DFT results

compound	space group	system	method	remark	result	observed
Na2Li2BaP2	R-3m	-	GGA-PBEsol	-	lowest optical phonon frequency at Γ (imaginary shown as negative) 82.33 cm⁻¹	-
Ir5RhSi4	C2/m	+3.6% biaxial strain in the (001) plane	r2SCAN meta-GGA	-	lowest optical phonon frequency at Γ (imaginary shown as negative) 55.85 cm⁻¹	-
tetragonal Pb4CGe3	P-4m2	+1.5% biaxial strain in the (001) plane	GGA-PBEsol	-	mean atomic volume 28 Å³ per atom	-
hexagonal MoMgN2	P63mc	-	HSE06 hybrid DFT	-	theoretical direct band gap 2.097 eV; hole conductivity effective mass (directional harmonic mean) 0.643 m_0	-
cubic AlAgCsFrCl6	F-43m	-	PBEsol+SOC	-	formation energy per atom -1.6 eV/atom	-
tetragonal Ni2V3	I4/mmm	-1% uniaxial strain along [001]	r2SCAN meta-GGA	-	average lateral strain 0.292 %	-
T′-La2CuO4	I4/mmm	-1% biaxial strain in the (001) plane	PET-OMAD-S (machine-learned potential)	-	E_strain 2.208 meV atom⁻¹; mean biaxial stress (tension positive) -1.702 GPa	-
WC	Fm-3m	-	HSE06 hybrid DFT	-	theoretical band-gap energy 0.0 eV	band gap = 0 eV (cubic, a metal, no gap)
TaRuP	F-43m	on the lattice of TaRuAs	DSH	-	theoretical band-gap energy 1.2 eV	-
triclinic W2BiCuO8	P1	-0.5% biaxial strain in the (001) plane	r2SCAN meta-GGA	-	lowest optical phonon frequency at Γ (imaginary shown as negative) 39.31 cm⁻¹; mean electronic dielectric constant ε∞ 6.041; static refractive index n(0) averaged over directions 2.458	-
stannite-type ZnCu2GeTe4	-	+1.5% uniaxial strain along [100]	PET-MAD-S 1.6 (machine-learned potential)	-	mean atomic volume 27 Å³ per atom	-
CaRh2O6	P-31m	-	HSE06 hybrid DFT	doubtful	mean atomic volume 13 Å³ per atom	-